Calculated properties

We ran MACE-MPA-0 (machine-learned potential) on germanium(IV) oxide (P6₄22) and found that its enthalpy of formation is -1.74 eV/atom. When GeO2 (phase not stated) is measured, the formation enthalpy is -1.917 eV/atom (298 K).
We ran PBEsol on cesium hexafluorotitanate(IV) (P3̄m1) (+2.4% strain along [11̄00], no Poisson relaxation) and found that its theoretical Eg is 5.02 eV.
We ran PBEsol on VNbO₄ (Cmmm) (uniaxially strained by -4.5% along [100]) and found that its V/N is 10.5 Å³/atom.
We ran r2SCAN on ordered Mg₀.₃₇₅Zn₀.₆₂₅Se (Pm) and found that its mean distance between the selenium site and the 4 closest atoms is 2.500 angstrom.
When strontium titanium trioxide (Pm3̄m) (constrained to the SrNbO₃ lattice) is calculated with PBE, the K0 is 111 GPa. When unstrained SrTiO3 (perovskite, Pm-3m) is measured, the bulk modulus is 178.7 GPa (isothermal).
We ran r2SCAN+D3(BJ) on VBrCl (Cm) and found that its net magnetic moment μ is 0.00 μB/atom.
We ran PBEsol on hcp yttrium (P6₃/mmc) (+1.2% isotropic strain within the (0001) plane) and found that its lowest optical phonon frequency at Γ (imaginary shown as negative) is 92.64 cm⁻¹.
When Li₂TaO₂ (P3̄m1) (+1.5% [010]/[100] shear strain) is calculated with PBEsol, the nearest-neighbor distance averaged over all atoms is 1.901 angstrom, the minimum distance from Ta to its nearest neighbors is 2.296 angstrom and the maximum first-shell bond length around tantalum is 2.310 angstrom.